DFT results

RPBE predicts that Mn2STe (Cm) has a largest on-site spin moment of 4.300 μ_B.